DFT results

When Cu2AgIn3 (Pmma, orthorhombic) is calculated with r2SCAN, the formation energy is -0.03 eV atom⁻¹.
When CaAg2S2 (I4_1/amd, tetragonal) is calculated with r2SCAN, the mass density is 4.92 g/cm3 and the energy of cohesion is 3.76 eV atom⁻¹.
When GeV2S5 (P-1, triclinic) is calculated with r2SCAN+rVV10, the atomic volume is 19.5 Å^3/atom.
We ran r2SCAN on the (01-15) surface of Zr6MnRu3Al2O2 (R-3m) and found that its surface energy is 2.12 J/m2.
Measurements on W2B (I4/mcm) find a density of 17.14 g/cm³ (γ, tetragonal). We ran r2SCAN on W2B (I4/mcm, tetragonal) and found that its mass density is 17.09 g/cm3, its energy of cohesion is 7.64 eV atom⁻¹ and its density of states at the Fermi energy is 0.539 per eV per atom.
We ran PBEsol on ZrNb3Fe8 (P-4m2, tetragonal) and found that its atomic volume is 12.7 Å^3/atom.
We ran PBEsol+DMFT at 600 K on CrNb12O10 (P4/mmm, tetragonal) (double counting: following, bands: pbesol, kelvin: 600) and found that its magnetic-ion PDOS normalized to the total DOS at the poorer DMFT gap edge (0 when the gap is absent or determined by a wide band) is 0.00 %.
When LaMoGa (P4/nmm, tetragonal) is calculated with r2SCAN, the net magnetization is 0.00 Bohr magnetons per atom.
We ran r2SCAN on Ba5CAs2 (I4_1/a, tetragonal) and found that its formation energy is -0.85 eV atom⁻¹.
We ran r2SCAN+rVV10 on La2Co2S5 (Pm) and found that its computed bandgap is 0.49 eV.
When CaHfGe2 (P2_1/m, monoclinic) is calculated with r2SCAN, the net magnetization is 0.00 Bohr magnetons per atom.
We ran r2SCAN+U on the (111) face of BaYCuFeO5 (P4/nmm, tetragonal) and found that its surface energy is 1.05 J/m2.
We ran r2SCAN on NbMnAuSnSi (Cmc2_1, orthorhombic) and found that its mass density is 8.97 g/cm3, its formation energy ΔE_cp relative to the most competing phases is 170 meV/atom, its energy of cohesion is 4.45 eV atom⁻¹ and its density of states at the Fermi energy is 0.26 per eV per atom.
When Cu5Cr2TiO8 (C2/m) is calculated with r2SCAN+U, the bulk modulus B is 157 GPa.
When ZnNiRhO4 (Imma, orthorhombic) is calculated with r2SCAN+U, the bulk modulus B is 182 GPa.
Experimentally, GaSb0.5As0.5 (alloy, F-43m) has a band gap of 0.81 eV. When chalcopyrite-ordered GaSb0.5As0.5 is calculated with HSE06, the computed bandgap is 1.07 eV.
When the (01-12) surface of Li2RuNbO6 (R3) is calculated with r2SCAN, the surface energy is 1.05 J/m2.
When SrInN (Cmcm) (no spin) is calculated with r2SCAN, the mass density is 5.96 g/cm3, the energy of cohesion is 3.63 eV atom⁻¹ and the density of states at the Fermi energy is 0.041 per eV per atom.
We ran r2SCAN+U on Zn3VO5 (I41/a) (remark: the magnetic order is undecided) and found that its maximum on-site magnetic moment is 0.76 μB, its J_s is 0.11 T and its energy gain of the FM state over the most stable alternative spin configuration is 0.0 meV per magnetic atom.
When Sn(OH)Br (P2_1/c, monoclinic) is calculated with r2SCAN+rVV10, the mass density is 4.10 g/cm3, the formation energy ΔE_cp relative to the most competing phases is 41 meV/atom and the energy of cohesion is 3.58 eV atom⁻¹.
We ran r2SCAN+rVV10 on AuSb4P5 (P2, monoclinic) and found that its net magnetization is 0.00 Bohr magnetons per atom.
We ran r2SCAN with spin-orbit coupling, self-consistent on Fe9Pd9Pt8 (P4/m, tetragonal) and found that its magnetic anisotropy constant K (r²SCAN, self-consistent) is 4.07 MJ/m³ and its self-consistent r2SCAN magnetic anisotropy energy per magnetic atom is 1.047 meV.
We ran r2SCAN on the (111) face of Fe3Al2B2 (Cmmm, orthorhombic) and found that its E_vac − E_F is 4.75 eV.
We ran HSE06 on Li2BeF4 (R-3) and found that its computed E_g^dir is 10.10 eV.
When Sr3Mo2O7 (C2/c, monoclinic) is calculated with r2SCAN+U, the bulk modulus B is 146 GPa.
We ran PBEsol on Ca2CuNiN2 (P4_2/mnm, tetragonal) and found that its formation energy is -0.65 eV atom⁻¹.
We ran r2SCAN+U on CdMn3Ti2O8 (P2221) and found that its bulk modulus B is 152 GPa.
When Sc2Zr9TiB24 (P6/mmm) is calculated with r2SCAN, the bulk modulus B is 236 GPa.
We ran r2SCAN on SrLaAl (P63/mmc) and found that its net magnetization is 0.00 Bohr magnetons per atom.
When the (101) surface of Cu3VO4 (I-42m) is calculated with r2SCAN+U+rVV10 (remark: perhaps lowered by a distortion), the surface energy is 0.75 J/m2.
When Ti6VTc3O20 (I4_1md, tetragonal) (element: V) is calculated with PBEsol+U+V (U and V by linear response), the largest magnetic moment on any atom calculated with PBEsol+U+V is 1.70 μB.
We ran r2SCAN+rVV10 on CPN3 (C2) and found that its net magnetization is 0.00 Bohr magnetons per atom.